Simulation summary

r2SCAN+rVV10 gives Y3Te2S2 (001) [C2/m, monoclinic] a surface energy σ of 0.5 J/m².

DFT-r2SCAN gives RhGeS (010) [P21/c, monoclinic] a surface energy σ of 1.2 J/m².

DFT-r2SCAN gives Ba2MnTe3 (111) [Pnma, orthorhombic] a surface energy σ of 0.5 J/m².

DFT-r2SCAN gives Mg3BiSb (10-12) [P3m1, trigonal] a surface energy σ of 0.4 J/m².

DFT-r2SCAN gives Fe5Ga3 (221) [Cmmm, orthorhombic] a surface energy σ of 1.5 J/m².

r2SCAN+rVV10 gives Ti3Sn (211) [Pm-3m, cubic] a surface energy σ of 1.9 J/m².

r2SCAN+rVV10 gives LaAgIn5 (111) [P4/mmm, tetragonal] a surface energy σ of 0.8 J/m².

r2SCAN+U predicts that SrSCl (20-1) [C2/m, monoclinic] has a surface energy σ of 0.1 J/m².

DFT-r2SCAN predicts that Ta3Zn3N (110) [Fd-3m, cubic] has a surface energy σ of 2.4 J/m².

DFT-r2SCAN gives Hf3GaC2 (10-11) [P63/mmc, hexagonal] a surface energy σ of 2.3 J/m².

r2SCAN+rVV10 predicts that the (001) surface of Ba2Al [C2/m] has a surface energy σ of 0.3 J/m².

DFT-r2SCAN gives the (201) surface of NbFe3Ni12 [P4/mmm] a surface energy σ of 2.7 J/m².

r2SCAN+rVV10 gives the (201) surface of Sb2Te3 [Pnma] a surface energy σ of 0.2 J/m².

DFT-r2SCAN gives the (11-23) surface of Sr2Hf7O16 [R-3] a surface energy σ of 1.0 J/m².

r2SCAN+rVV10 gives BiAlSeCl4 (211) [I-4, tetragonal] a surface energy σ of 0.2 J/m².

DFT-r2SCAN predicts that CuSn4S8 (111) [F-43m, cubic] has a surface energy σ of 0.1 J/m².